First-principles data

Calculations on LuBaB₂O₆ (#148) with r2SCAN (remark: without LO-TO splitting) yield a highest zone-center phonon of 1250 cm⁻¹.

With PBEsol, we obtain for Ga₅InAs₆ (#157) (uniaxially strained by -3% along [112̄0]) a volume of 23 Å³ per atom.

With r2SCAN, we obtain for AuZn₂Pt (#123) a volume of 15 Å³ per atom.

With HSE06+D3(BJ), we obtain for LuHAt₂ (#194) a theoretical band gap of 3.2 eV.

Calculations on K₂FBr (#166) with HSE06 yield a formation energy of -2.3 eV per atom.

With PET-OMAD-S (machine-learned potential), we obtain for TiBaN₂ (#129) a volume of 16 Å³ per atom.

With r2SCAN, we obtain for AlMoN₂ (#141) a formation energy of -0.7 eV per atom.

With optPBE-vdW, we obtain for In₂AgPSe₂ (#119) a bulk modulus of 48 GPa.